{"compound": "a single Os adatom on Cu(100)", "method": "r²SCAN+rVV10", "shortest distance to an Cu atom at the transition state of the lowest-barrier hop [Å]": 2.33, "saddle-point height over the outermost atom of the clean surface, lowest-energy hopping path [Å]": 1.73, "Bader charge in the transition state (TS) of the easiest hop [e]": -0.16, "adatom spin moment magnitude (Hirshfeld) at the lowest-barrier hopping saddle point [Bohr magnetons]": 2.73}